| compound | functional | remark | clamped-ion inverse interface capacitance [m²/F] | frozen-ion interfacial contribution to the equivalent oxide thickness [Å] |
|---|---|---|---|---|
| perovskite YScO$_{3}$(100) deposited on fcc Rh(110) | r2SCAN+rVV10 | an idealized interface; this method failed its lab check | -0.5 | -0.2 |
| Fm-3m ZrO2(110) on Fm-3m Ni(110) | r2SCAN+rVV10 | an idealized interface; this method failed its lab check | -0.3 | -0.1 |
| cubic BaZrO$_{3}$(100) deposited on hexagonal Ru(10$\bar{1}$0) | r2SCAN+rVV10 | an idealized interface; this method failed its lab check | -2.3 | -0.8 |
| Fd-3m MgAl2O4(110) on Pm-3m FeCo(110) | r2SCAN+rVV10 | an idealized interface; this method failed its lab check | 0.3 | 0.1 |
| C2/c Ta2O5(111) on Fm-3m Ni(110) | r2SCAN+rVV10 | an idealized interface; this method failed its lab check | -2.0 | -0.7 |
| Pca21 ZrO2(210) on P63/mmc Co(10-10) | r2SCAN+rVV10 | an idealized interface; this method failed its lab check | 0.2 | 0.1 |
| hexagonal BeO(11$\bar{2}$0) deposited on fcc Ag(100) | r2SCAN+rVV10 | an idealized interface; this method failed its lab check | 3.6 | 1.2 |
| trigonal Mg(OH)$_{2}$(0001) deposited on cubic CoSi$_{2}$(111) | r2SCAN+rVV10 | an idealized interface; this method failed its lab check | 4.0 | 1.4 |
| cubic MgAl$_{2}$O$_{4}$(100) deposited on cubic Fe(100) | r2SCAN+rVV10 | an idealized interface; this method failed its lab check | 0.5 | 0.2 |
| trigonal La$_{2}$O$_{3}$(0001) deposited on fcc Pd(100) | r2SCAN+rVV10 | an idealized interface; this method failed its lab check | -0.6 | -0.2 |
| P63/mmc BN(0001) on Fm-3m HfN(100) | r2SCAN+rVV10 | an idealized interface; this method failed its lab check | -2.5 | -0.8 |
| Cm ScAl3N4(010) on P-6m2 WC(11-20) | r2SCAN+rVV10 | an idealized interface; this method failed its lab check | -0.8 | -0.3 |